First-principles data

[HISS] interstitial O near the interface of monoclinic HfO2(001) on amorphous SiO2, 5.5 Å into the amorphous SiO2 from interface 1, bonded to 1 O at charge +2, bonded to 2 Si at charge -2 (remark: one site in one model; includes a wider rearrangement of the stack; the defect moves or rebonds away from this site; not converged with the cell's size; its depth differs with its charge; the same calculation in HSE06 missed its lab check): transition level above valence band of monoclinic HfO2 (+2/-2) = 2.59 eV